CaBe2N2 [I4/mcm, #140] / an optimally tuned hybrid (PBE-based) / theoretical direct–fundamental bandgap difference (optimally tuned hybrid functional) 0.11 eV / optimally tuned αSR 24.4 % / position variance ⟨r²⟩ − ⟨r⟩² of the tuning Wannier function 1.66 Å²
CuHgSCl [Pmma, #51] / HSE06+D3 / theoretical band gap Eg 2.22 eV [measured: CuHgSCl (orthorhombic): band gap 1.52 eV (298 K)]
Na5FeO3 [Cmc21, #36], element: Fe / PBEsol+U+V (U and V by linear response) / Eg (PBEsol+U+V) 1.55 eV
I5Br2Cl [P1] / r2SCAN+D4 / mean atomic volume 40.7 A^3/atom
BaTcBr6 [R-3m, #166] / r2SCAN+rVV10 / total magnetic moment per atom 0.00 μB/atom
KPdF6 [R-3, #148] / r2SCAN meta-GGA / reaction energy for F2 evolution 0.32 eV per molecule / mass loss as F2 in the first decomposition step 7.3 %
BaReO3N [P-1] / HSE06 hybrid DFT / E_form -1.82 eV atom⁻¹
wurtzite-derived BeSiN2 / DFT (PBE) / E_form -1.19 eV atom⁻¹
C3H2S3 [P1, #1] / rev-vdW-DF2 / total magnetic moment per atom 0.00 μB/atom
Ca3Cu [Pnma] / DFT (PBE) / total magnetic moment per atom 0.00 μB/atom
Rb3P7 [P41] / HSE06 hybrid DFT / theoretical band gap Eg 3.03 eV
Mg2PdP [F-43m, #216] / r2SCAN meta-GGA / theoretical band gap Eg 0.00 eV
Cs2CuInCl6 [P-3m1, #164] / r2SCAN+rVV10 / theoretical band gap Eg 1.43 eV
EuTh2MgP4 [R-3m, #166] / r2SCAN meta-GGA / D_calc 6.48 g/cm³ / energy relative to the most stable decomposition products 48 meV/atom / cohesive energy 5.11 eV atom⁻¹ / density of states at the Fermi energy 0.38 per eV per atom
Li [P6/mmm, #191] / DFT (PBE) / total magnetic moment per atom 0.00 μB/atom
Tl2AuNbO4 [P4/mmm, #123] / HSE06 hybrid DFT / theoretical Eg^dir 1.55 eV
Cr2GaN [P63/mmc] / DFT (PBEsol) / total magnetic moment per atom 0.00 μB/atom
LaPI [C2/m, #12] / r2SCAN+rVV10 / total magnetic moment per atom 0.00 μB/atom
Sr2NiTeO6 [I4/m, #87] / r2SCAN+U / maximum on-site magnetic moment 1.71 μ_B / volume magnetization μ0M 0.00 T / FM stabilisation energy against the most favourable competing order -21 meV per magnetic atom
FeGaTeO6 [Cmmm, #65] / r2SCAN+U / mean atomic volume 10.6 A^3/atom
Co6S7 [R3m] / r2SCAN meta-GGA / mean atomic volume 16.5 A^3/atom
Sc2RuB6 [P2/m] / DFT (PBE) / E_form -0.67 eV atom⁻¹
Ca8Ni [Fm-3m, #225] / DFT (PBE) / E_form -0.04 eV atom⁻¹
Zn2AlCr3Te8 [R-3m, #166] / r2SCAN with spin-orbit coupling in second variation / orbital contribution μL to the moment of the most magnetic atom in r²SCAN 0.016 μ_B
Mg2HgZnPo4 [I-4, #82] / r2SCAN+rVV10 / shear modulus G 12 GPa / elastic modulus (E) 33 GPa
CaO2 [Pnnm, #58] / r2SCAN meta-GGA / total magnetic moment per atom 0.00 μB/atom
NaCuVF6 [Pc, #7], pair: Cu V / PET-OMATPES, in a cluster expansion on structures that the potential relaxed and DFT didn't / disordering temperature from a cluster expansion fitted to a machine-learning potential 1271 K / temperature for complete loss of chemical long-range order from an MLIP cluster expansion (CE) 1316 K / antisite fraction at 1000 K from an MLIP-based cluster expansion 4.4 % / energy of ordering from the cluster expansion of a machine-learned force field 20 meV/atom
TlCaI3 [Cmcm], gap: HSE06, wavelength: 589, thickness: 500 / r2SCAN+rVV10 / theoretical Kane energy EP of the lowest direct interband transition 0.54 eV
Tb2SnS5 [Pbam, #55] / r2SCAN meta-GGA / first-step O2 uptake by mass 1.8 %
Li5NI2 [Immm, #71] / r2SCAN+rVV10 / total magnetic moment per atom 0.00 μB/atom
Lu2PdN2 [I4/mmm, #139] / r2SCAN meta-GGA / D_calc 11.46 g/cm³ / energy relative to the most stable decomposition products 56 meV/atom / cohesive energy 6.07 eV atom⁻¹ / density of states at the Fermi energy 0.06 per eV per atom
Na2PtH6 [Fm-3m] / HSE06 hybrid DFT / theoretical Eg^dir 5.46 eV / D_calc 4.20 g/cm³ / energy relative to the most stable decomposition products -75 meV/atom